Task: estimate the rev-vdW-DF2//r2SCAN+rVV10 result for the etch step *Al + *NH + HCl(g) + H2O(g) → *Al-Cl + *NH-H + H2O(g) (HCl splitting its H-Cl bond over Al and NH, with H2O as the proton's relay) on AlN(10-10), with one NH2 on each top Al and one H on each top N (0.93 nm² cell) (remark: not checked against measurements).
Answer: reaction energy (from the separated reactants to the separated products) 1.58 eV

Task: estimate the r2SCAN+rVV10//rev-vdW-DF2 result for the dissociation step *SiCl(CH3)3 → *SiCl(CH3)2 + *CH3 on the (111) facet of Ni (remark: not checked against measurements).
Answer: reaction energy (each species adsorbed separately) -0.65 eV

Q: What does rev-vdW-DF2//r2SCAN+rVV10 give for the reaction Ge-H* + AlCl3 → Ge-AlCl2* + HCl (ligand exchange on a hydrogen-ended surface) on Ge(100) (2×1) surface with two H per dimer, one on each dimer atom (1.28 nm² cell) (remark: not checked against measurements; other bonds change too)?
A: The reaction energy (from the separated reactants to the separated products) is 0.65 eV, the reaction energy (from the separated reactants to the adsorbed products, before desorption) is 0.11 eV and the desorption energy of the gaseous product is 0.54 eV.

Q: What does rev-vdW-DF2 on r2SCAN+rVV10 geometries give for the reaction W-O + H2O → W-OH + H-O of one molecule with one W-O bond in amorphous WO3 (mean over 3 typical bonds) (remark: the same calculation in r2SCAN+rVV10 missed its lab check on reaction energies; a learned potential made the glass; its cells are open ones, with large voids; the search is unsure in glasses with a metal; at some sites the attacked bond doesn't fully break)?
A: The reaction energy (from the free gas and the empty glass, negative if favourable) is 0.07 eV.

Task: estimate the r2SCAN+rVV10//rev-vdW-DF2 result for the reaction HCl* + O* → OH* + Cl* on Ru(0001) precovered with 9.8 O per nm² (1.02 nm² cell) (remark: not checked against measurements).
Answer: reaction energy (each species adsorbed separately) -0.88 eV

Q: What does optB88-vdW//rev-vdW-DF2 give for the reaction HI* → H* + I* on Rh(111) precovered with 1.9 (Cp) per nm² (1.57 nm² cell) (remark: not checked against measurements)?
A: The reaction energy (each species adsorbed separately) is -1.99 eV.

Q: What does HSE06-D3(BJ)//r2SCAN+rVV10 give for the reaction Ti(NMe2)4 → Ti(NMe2)3* + NMe2* (dissociative adsorption) on bare β-Si3N4(0001) (1.50 nm² cell) (remark: not checked against measurements; other bonds change too)?
A: The reaction energy (from the separated reactants to the product) is -7.37 eV.

Task: estimate the ωB97M-V//r2SCAN+rVV10 result for the etch step *TiF + *O + HF(g) + H2O(g) → *TiF-F + *O-H + H2O(g) (HF splitting its H-F bond over TiF and O, with H2O as the proton's relay) on fluorinated rutile TiO2(110), with 5.2 terminal F and 5.2 bridging F per nm² (1.15 nm² cell) (remark: not checked against measurements; an adsorbed atom ends beneath the surface; other bonds change too; sensitive to the slab's thickness; the surface is metastable, as it has a lower form).
Answer: reaction energy (from the separated reactants to the separated products, at the best site found) 0.15 eV

Task: estimate the HSE06-D3(BJ)//r2SCAN+rVV10 result for the ligand transfer F* + HBr → Br* + HF, which hands Br to a top Ca atom (originally bonded to 7 F) on CaF2(111) (1.52 nm² cell) (remark: not checked against measurements).
Answer: reaction energy (from the separated reactants to the separated products) -0.45 eV, reaction energy (from the separated reactants to the adsorbed products, before desorption) -0.80 eV and desorption energy of the gaseous product 0.35 eV

Task: estimate the PBE0-D3(BJ) on r2SCAN+rVV10 geometries result for the reaction Ge-S + HCl → Ge-Cl + H-S of one molecule with one Ge-S bond in amorphous-phase GeS2 (at one 2.22 Å bond picked as typical, with the attacked Ge bonded to 4 S, and the leaving S to 2 Ge at an angle of 106° to the bond) (remark: the same calculation in r2SCAN+rVV10 missed its lab check on reaction energies; a learned potential made the glass).
Answer: reaction energy (from the free gas and the empty glass, negative if favourable) 0.15 eV

Task: estimate the optB88-vdW//rev-vdW-DF2 result for the reaction TiCpCl3* + SiCl3* → TiCpCl2* + SiCl4* on Si-terminated C49-TiSi2(021) (axes a < c < b) (remark: this method puts whole depositions too far uphill; an adsorbed state has a lower form, perhaps behind a barrier; the surface itself rearranges).
Answer: reaction energy (each species adsorbed separately) -0.73 eV

Q: What does RPBE//r2SCAN+rVV10 give for the reaction AlMe* → Al* + Me* (further dissociation; following AlMe3 → AlMe2* + Me* and then AlMe2* → AlMe* + Me*; the grafted Al is bonded to four W of the surface) on bare W(110) (1.13 nm² cell) (remark: not checked against measurements)?
A: The reaction energy is 0.99 eV and the reaction energy (to the product, at the best site found) is 0.55 eV.